{"formula": "triclinic Co₂NiRu₅Ge₂Si₆", "sg": "#1", "xc": "r2SCAN", "calculated electronic band gap [eV]": 0.00}
{"formula": "LaNbMnGe2", "sg": "I-4m2", "xc": "PBEsol", "calculated electronic band gap [eV]": 0.00}
{"formula": "TiMoAl4", "case": "(001) film, about 12 Å thick ({001} on the underlying tetragonal axes), with Cu for the outermost Ti", "xc": "HSE06", "calculated electronic band gap [eV]": 0.00}
{"formula": "monoclinic Zn₃SnSi₂O₉", "sg": "#5", "xc": "r2SCAN", "calculated electronic band gap [eV]": 2.14}
{"formula": "tetragonal CaAu₄Cd₂(100) surface", "sg": "#139", "case": "10.6 Å film", "xc": "HSE06", "calculated electronic band gap [eV]": 0.00}
{"formula": "tetragonal HfNi₂Cu", "sg": "#139", "xc": "HSE06", "calculated electronic band gap [eV]": 0.00}
{"formula": "V₈Sn", "case": "thin film exposing the (101) face, about 12 Å thick ({310} on the underlying cubic axes), with Ge for the outermost Sn", "xc": "PBEsol", "calculated electronic band gap [eV]": 0.00}
{"formula": "rhombohedral Mg₃Au₂Ag₂(0001) surface", "sg": "#166", "case": "13.4 Å film", "xc": "LDA", "calculated electronic band gap [eV]": 0.00}
{"formula": "orthorhombic AgCuNiSn(100) surface", "sg": "#40", "case": "8.7 Å film", "xc": "HSEsol", "calculated electronic band gap [eV]": 0.00}
{"formula": "tetragonal SrAgTeF", "sg": "#129", "xc": "GW (G0W0@r2SCAN)", "calculated electronic band gap [eV]": 2.45}
{"formula": "trigonal ordered CsYS₁.₅Te₀.₅(112̄0) surface", "sg": "#156", "case": "10.3 Å film", "xc": "r2SCAN+D3(BJ)", "calculated electronic band gap [eV]": 1.93}
{"formula": "rhombohedral ordered Mg₀.₅Cd₀.₅Te(112̄0) surface", "sg": "#160", "case": "11.4 Å film", "xc": "PBEsol", "calculated electronic band gap [eV]": 1.78}
{"formula": "Ta2WTiC4", "sg": "I-4m2", "case": "(100) surface, 11.0 Å film", "xc": "HSE06", "calculated electronic band gap [eV]": 0.00}
{"formula": "monoclinic Ti₄AlSb(110) surface", "sg": "#12", "case": "13.6 Å film", "xc": "PBEsol", "calculated electronic band gap [eV]": 0.00}
{"formula": "FeN2", "sg": "Pnnm", "xc": "LDA", "calculated electronic band gap [eV]": 0.00}
{"formula": "hexagonal IrCo₂Ni(112̄0) surface", "sg": "#187", "case": "5.2 Å film", "xc": "PBEsol", "calculated electronic band gap [eV]": 0.00}